First-principles data

According to HISS, BeZn4S4Te (R3m) (-1.2% uniaxial strain along [11-20]) has a calculated band gap of 1.49 eV.

According to HSE06, Rh2PtCoAl4 (R-3m) has a bulk modulus of 192 GPa.

At the r2SCAN level, ordered Ga0.75Al0.25N (I-42m, #121) (remark: without LO-TO splitting) shows a highest zone-center phonon frequency of 717 cm⁻¹.

At the SCAN level, RuRh2Ag (P4/mmm) shows a volume of 14.4 Å³ per atom.

According to HSE06, Mg2AgRbSb2 (P4mm, #99) has a density of states within about 0.4 eV of the Fermi level of 0.116 states/eV per atom.

At the rSCAN level, BaCuP (P63/mmc) shows a calculated band gap of 0.00 eV.

According to HSE06, Ba2Ag3Ga (Pmm2) has a volume of 30.2 Å³ per atom.

According to r²SCAN+SOC, ordered NbAs0.5P0.5 (Pmc2_1, #26) has a formation energy of -0.84 eV per atom.

At the HSE06 level, SiS2 (Pna21) (+1.5% biaxial strain in the (001) plane, other dimensions held) shows a calculated smallest direct gap of 4.337 eV, an energy relative to the unstrained cell of 2.030 meV/atom and a mean in-plane stress, positive in tension of 0.928 GPa.

At the r2SCAN level, ordered CdSnP0.5As1.5 (C2, #5) shows a volume of 27.6 Å³ per atom.

According to PBEsol, Be2Zn2Te3S (Cm) has a longitudinal speed of sound in a polycrystal of 4.476 km/s, a transverse speed of sound in a polycrystal of 2.521 km/s and an elastic Debye temperature of 295.6 K.

According to r2SCAN, LaPt4Ag (F-43m) has a density of states within about 0.2 eV of the Fermi level of 0.729 states/eV per atom, a Drude plasma energy (mean over directions) of 4.899 eV and a resistivity times mean free path, ρλ (mean over directions) of 10.47 10⁻¹⁶ Ω m².